Simulation summary

Compound & System & Theory & Remark & Result \\
\hline
CH$_3$CH$_2$I(ads) → C$_2$H$_5$(ads) + I(ads) on Mo(110) at a C$_6$H$_6$ precoverage of 1.7 nm⁻² & A = 1.75 nm² & RPBE//rev-vdW-DF2 & any barrier to entering the layer is left out; further bonds break past the saddle & TS energy vs. gas-phase reactant -0.09 eV \\
reaction Ru(chd)(CO)3* → Ru(chd)(CO)2* + CO* on Ru(10-15) precovered with 1.2 chd per nm² & 1.69 nm² cell, chd: 1,3-cyclohexadiene & r²SCAN+rVV10//rev-vdW-DF2 & the same calculation in rev-vdW-DF2 missed its lab check on clean surfaces' barriers & TS energy vs. gas-phase reactant -4.46 eV; change in transition-state energy from the clean surface, with both energies relative to the gas 0.22 eV \\
HCOOH(ads) → COOH(ads) + H(ads) on Rh(111) at a PF$_3$ precoverage of 3.0 nm⁻² & A = 1.01 nm² & rev-vdW-DF2 & this method missed its lab check on clean surfaces' barriers; any barrier to entering the layer is left out & TS energy vs. gas-phase reactant -0.39 eV \\